InGaSSe (R3m, No. 160) by rev-vdW-DF2 -> hole mass (harmonic mean over directions) 0.246 m_e
TiPtSe₂Te₂, 2D form by PBEsol (remark: doubtful: the gap is so narrow that the bands may be crossed or inverted) -> calculated band gap 0.06 eV
K₂MgH₂F₂ (I4/mmm, No. 139) by SCAN -> mean electron effective mass 0.71 m_e
diamond-cubic Ge (Fd-3m), (001) surface, 7.1 Å film, hydrogen-capped by PBEsol -> ionization energy 4.93 eV